Calculated properties

At the MACE-MPA-0 (machine-learned potential) level, PbAu2SiSe4 [I222] shows a lowest optical-branch frequency at the BZ center (negative for an imaginary mode) of -32.79 cm^-1.